Simulation summary

| Formula | Symmetry | Theory | Formation energy from the elements [eV atom⁻¹] |
|---|---|---|---|
| rhombohedral CaZn₄S₄Se | #160 | r2SCAN | -1.14 |
| hexagonal AlSH | #187 | LDA | -0.35 |